Simulation summary

Q: What does v2-sregTM give for CrWTiHf2N5 (Imm2)?
A: The DOS within ~0.4 eV of E<sub>F</sub> is 0.409 states/eV per atom, the spin polarization near the Fermi level is -11.74 % and the highest spin moment of any atom is 2.305 μB.

Task: estimate the hybrid DFT (HSE06) result for the Au<sub>Pd</sub> defect (next to 1 As) in triclinic Pd<sub>8</sub>V<sub>2</sub>As (#2) (1 in every 24 substituted).
Answer: DOS within ~0.4 eV of E<sub>F</sub> 0.379 states/eV per atom

Q: What does GAM give for Rh5Sn3 (Cmmm)?
A: The DOS within ~0.4 eV of E<sub>F</sub> is 0.605 states/eV per atom.

Q: What does DFT (r2SCAN) give for the Ge<sub>Si</sub> defect in tetragonal Ru<sub>2</sub>LaSi<sub>2</sub>N (#139) (doped with 25% germanium)?
A: The DOS within ~0.4 eV of E<sub>F</sub> is 0.354 states/eV per atom.